Compound	Symmetry	Functional	Remark	Result
CaCr2O4	Fd-3m	r2SCAN+U	the crystal is unstable	−ΔE_rxn with H2O(s) 0.35 eV per molecule
alpha-cristobalite silicon(IV) oxide	P4_12_12, No. 92	r2SCAN meta-GGA	-	−ΔE_rxn with H2O(s) 0.00 eV per molecule; first-step gravimetric water uptake from ice, relative to the starting solid 0.00 %